{"formula": "BaZn3GeN4", "sg": "Cm", "xc": "r2SCAN", "E_f [eV per atom]": -0.33}
{"formula": "NOF3", "sg": "R3m", "xc": "r²SCAN+rVV10", "theoretical density [g/cc]": 2.16, "energy relative to competing phases [meV atom⁻¹]": 11, "cohesion energy [eV per atom]": 2.65}
{"formula": "Ca3MgB8O16", "sg": "P21", "xc": "r2SCAN", "remark": "without LO-TO splitting", "ω_max(Γ) [cm-1]": 1474}
{"formula": "cubic Ag9Zn2Si2", "sg": "I-43m", "xc": "r2SCAN", "elastic shear modulus [GPa]": 30, "E [GPa]": 82}
{"formula": "wurtsalt ZnZrN2(10-11)", "xc": "r2SCAN", "surface energy per unit area [J m⁻²]": 1.40}
{"formula": "rhombohedral YCuZn2Te4", "sg": "R3m", "xc": "r²SCAN+rVV10", "mean atomic volume [Å³ per atom]": 27.9}
{"formula": "In4SnS4", "sg": "Pa-3", "xc": "HSEsol", "mean atomic volume [Å³ per atom]": 26.3}
{"formula": "triclinic YZr5O12", "sg": "P1", "xc": "r2SCAN", "B0 [GPa]": 197}
{"formula": "tetragonal ZnMnO2", "sg": "I-42d", "xc": "r²SCAN+U", "theoretical density [g/cc]": 5.05, "energy relative to competing phases [meV atom⁻¹]": 15}
{"formula": "orthorhombic SmNiZn2", "sg": "Cmcm", "xc": "r2SCAN", "Drude plasma frequency calculated with r2SCAN [eV]": 4.01, "r2SCAN square-wire resistivity ρ (w = 8 nm, T = 300 K) [uOhm cm]": 32.0, "r2SCAN electron-phonon resistivity at 77 K in the Ziman approximation [uOhm cm]": 5.77, "Drude relaxation time at room temperature (r2SCAN) [fs]": 10.1, "r2SCAN phonon-limited TCR at room temperature [% per K]": 0.349, "resistivity anisotropy ρ_max/ρ_min": 2.74}
{"formula": "monoclinic ordered K1.5Na0.5MgSiO4", "sg": "C2", "xc": "r²SCAN+rVV10", "magnetic moment per atom [μB per atom]": 0.00}
{"formula": "orthorhombic Li2Cu", "sg": "Fmmm", "xc": "r2SCAN", "theoretical density [g/cc]": 2.72, "energy relative to competing phases [meV atom⁻¹]": 5, "cohesion energy [eV per atom]": 2.37, "electronic density of states at the Fermi level N(EF) [per eV per atom]": 0.36}
{"formula": "SmPd5Zn2", "sg": "I4/mmm", "xc": "r2SCAN", "room-temperature resistivity [uOhm cm]": 16.1}
{"formula": "MnNb2O6", "sg": "P42/mnm", "case": "gap: HSE06, wavelength: 193, thickness: 500", "xc": "r²SCAN+U", "calculated EP at the smallest direct gap [eV]": 0.01}
{"formula": "cubic MnCoAs(110)", "sg": "F-43m", "xc": "r2SCAN", "surface energy per unit area [J m⁻²]": 1.57}
{"formula": "orthorhombic Ru2Ir2BeSi2", "sg": "Pnma", "xc": "r2SCAN", "magnetic moment per atom [μB per atom]": 0.00}